Computed values

| compound | case | functional | remark | result |
|---|---|---|---|---|
| a-InGaO (In:Ga = 1:1) | In atom (with a share of the trapped electrons; neighbours O at 2.17, 2.18, 2.18 and 2.24 Å; nearest metal Ga at 3.09 Å; 1.96 Å from the defect) at an O vacancy (charge 0; the missing O was bonded to 3 In and 1 Ga; nearest metals Ga at 1.5 Å, In at 2.0 Å, In at 2.4 Å, In at 2.5 Å and Ga at 3.5 Å) | r²SCAN ΔSCF | not checked against measurements; a learned potential made the glass | In 3d XPS binding energy shift vs. the mean over In atoms in the defect-free film -0.34 eV |
| a-InGaO (In:Ga = 2:1) | In atom (with a share of the trapped electrons; neighbours O at 2.17, 2.23, 2.23 and 2.28 Å; nearest metal In at 3.07 Å; 5.59 Å from the defect) at interstitial H (charge -1; as a hydroxyl; nearest metals In at 2.6 Å, In at 2.6 Å, Ga at 2.8 Å, Ga at 2.9 Å and In at 2.9 Å) | LAK ΔSCF on r²SCAN geometries | not checked against measurements; a learned potential made the glass; it may ionize in a larger cell; metals trap two of the electrons, and in HSE06 such forms are almost never as stable as charge +1; includes a lasting rearrangement of the glass; without the cell's charged background, about 0.2 eV higher per unit of positive charge | In 3d XPS binding energy shift vs. the mean over In atoms in the defect-free film -0.60 eV |
| amorphous In-Ga-Zn oxide (In:Ga:Zn = 4:1:1) | In atom (neighbours O at 2.07, 2.08, 2.13, 2.14 and 2.25 Å; nearest metal Ga at 3.16 Å), defect-free, quenched sample 6 | r²SCAN ΔSCF | not checked against measurements; a learned potential made the glass | In 3d XPS binding energy shift vs. the mean over In atoms in the defect-free film 0.08 eV |
| amorphous In-Zn oxide (In:Zn = 5:1) | In atom (neighbours O at 2.07, 2.10, 2.34 and 2.52 Å; H at 1.80 Å; nearest metal In at 3.25 Å; 1.8 Å from the defect) at an O vacancy holding two H (charge 0; as two H on metals; the missing O was bonded to 2 In and 1 Zn; nearest metals Zn at 2.0 Å, In at 2.2 Å, In at 2.5 Å, Zn at 2.7 Å and In at 3.5 Å) | r²SCAN ΔSCF | not checked against measurements; a learned potential made the glass; includes a lasting rearrangement of the glass | In 3d XPS binding energy shift vs. the mean over In atoms in the defect-free film 0.12 eV |
| amorphous InGaZnO4 | metal atom (of those within 4 Å) whose 1s level changes most at interstitial H (charge +1) | r²SCAN ΔSCF | not checked against measurements; a learned potential made the glass; without the cell's charged background, about 0.2 eV higher per unit of positive charge; some sites include a lasting rearrangement of the glass | ΔE_B(In 3d) relative to the In average in the defect-free film (minimum of 13 In sites) -0.62 eV; ΔBE(In 3d) relative to the In mean in the defect-free film (max of 13 In sites) 0.62 eV; site-averaged In 3d CLS in 6-fold oxygen coordination (6 sites, site BE minus mean In BE in the defect-free film) -0.11 eV |
| amorphous In₂O₃ (a-In₂O₃) | In atom (neighbours O at 2.12, 2.12, 2.14, 2.17, 2.27 and 2.33 Å; nearest metal In at 3.10 Å), defect-free quenched configuration #5 | r²SCAN ΔSCF | not checked against measurements; a learned potential made the glass | In 3d XPS binding energy shift vs. the mean over In atoms in the defect-free film -0.11 eV |
| non-crystalline In–Ga–Zn oxide with [In]:[Ga]:[Zn] = 3:2:1 | In atom (with a share of the trapped electrons; neighbours O at 2.16, 2.22, 2.22 and 2.29 Å; nearest metal Zn at 3.01 Å; 1.89 Å from the defect) at an O vacancy (charge 0; the missing O was bonded to 3 In and 1 Zn; nearest metals In at 1.9 Å, Zn at 1.9 Å, In at 2.1 Å, In at 3.2 Å and Zn at 3.5 Å) | HSE06 ΔSCF on r²SCAN geometries | not checked against measurements; a learned potential made the glass; it may ionize in a larger cell | In 3d XPS binding energy shift vs. the mean over In atoms in the defect-free film -0.66 eV |
| non-crystalline In–Ga–Zn oxide with [In]:[Ga]:[Zn] = 5:1:3 | nearest metal to an H on metal at an O vacancy holding two H (charge 0) | LAK ΔSCF on r²SCAN geometries | not checked against measurements; a learned potential made the glass; some sites include a lasting rearrangement of the glass | In 3d XPS binding-energy shift from the element's average in the defect-free film (mean over 8 In-occupied sites) 0.02 eV; ΔE_B(In 3d) relative to the In average in the defect-free film (minimum of 8 In sites) -0.61 eV; ΔBE(In 3d) relative to the In mean in the defect-free film (max of 8 In sites) 0.62 eV; 1σ of the In 3d CLS (N = 8 sites with In as that atom) 0.40 eV; In 3d core-level binding energy shift relative to the In average in the defect-free film, averaged over the 4 sites bonded to 4 O and 1 H 0.08 eV; In 3d core-level binding energy shift relative to the In average in the defect-free film, averaged over the 3 sites bonded to 5 O and 1 H -0.15 eV |